Computed values

wz-GaN:Zn,Hf with 25% Zn and 25% Hf as percentages of all cation sites, stress-free, one quasi-random Ga24Zn12Hf12N48 cell, single domain by r²SCAN+rVV10 (remark: not checked against measurements) → elastic constant C11 271 GPa, elastic constant C12 137 GPa, elastic constant C13 123 GPa, elastic constant C33 206 GPa, elastic constant C44 72 GPa
polar orthorhombic (Pca21) Hf0.5Zr0.5O2 with Se on 3.12% of the anion sites, stress-free, one quasi-random Hf16Zr16O62Se2 cell, single domain, axis 1 the long one and 3 along the polarization as counted from fluorite by r²SCAN+rVV10 (remark: not checked against measurements) → elastic constant C11 371 GPa, elastic constant C22 348 GPa, elastic constant C33 340 GPa, elastic constant C23 125 GPa, elastic constant C13 111 GPa, elastic constant C12 166 GPa
Sc-substituted wurtzite GaN (16.7% of all cation sites) with substitution limited to every second c-plane cation layer, stress-free, Ga40Sc8N48 cell, single domain by DFT-LDA (remark: not checked against measurements) → elastic constant C11 322 GPa, elastic constant C12 139 GPa, elastic constant C13 117 GPa, elastic constant C33 324 GPa, elastic constant C44 80 GPa
Ge-doped polar orthorhombic Hf$_{0.25}$Zr$_{0.75}$O$_{2}$ (Pca2₁) with Ge on 3.12% of cation sites, stress-free, one quasi-random Zr24Hf7GeO64 cell, single domain, axis 1 the long one and 3 along the polarization as counted from fluorite by DFT (PBEsol) (remark: not checked against measurements) → elastic constant C11 343 GPa, elastic constant C22 374 GPa, elastic constant C33 371 GPa, elastic constant C23 127 GPa, elastic constant C13 107 GPa, elastic constant C12 135 GPa
wurtzite Al$_{0.67}$Sc$_{0.33}$N doped with 8.33% Lu on the cation sites, stress-free, one quasi-random Al28Sc16Lu4N48 cell, single domain by r2SCAN meta-GGA (remark: not checked against measurements) → elastic constant C11 286 GPa, elastic constant C12 146 GPa, elastic constant C13 131 GPa, elastic constant C33 193 GPa, elastic constant C44 99 GPa
wurtzite Zn$_{0.67}$Mg$_{0.33}$O doped with 16.7% Be on the cation sites, stress-free, one quasi-random Zn24Mg16Be8O48 cell, single domain by HSE06 hybrid DFT (remark: not checked against measurements) → elastic constant C11 225 GPa, elastic constant C12 115 GPa, elastic constant C13 104 GPa, elastic constant C33 210 GPa, elastic constant C44 55 GPa
polar orthorhombic (space group No. 29) Hf$_{0.5}$Zr$_{0.5}$O$_{2}$ with Ca on 3.12% of cation sites, compensating V_O on 1.56% and uncompensated V_O on 3.12% of O sites, stress-free, one quasi-random Zr16Hf15CaO61 cell, single domain, axis 1 the long one and 3 along the polarization as counted from fluorite by HSE06 hybrid DFT (remark: not checked against measurements) → elastic constant C11 358 GPa, elastic constant C22 395 GPa, elastic constant C33 391 GPa, elastic constant C23 130 GPa, elastic constant C13 108 GPa, elastic constant C12 138 GPa
polar orthorhombic (Pca21) Hf0.5Zr0.5O2, (101) film at 0% biaxial strain, one quasi-random Hf16Zr16O64 cell, single domain, axis 1 the long one and 3 along the polarization as counted from fluorite by r²SCAN+rVV10 (remark: not checked against measurements) → elastic constant C11 397 GPa, elastic constant C22 405 GPa, elastic constant C33 391 GPa, elastic constant C23 131 GPa, elastic constant C13 116 GPa, elastic constant C12 154 GPa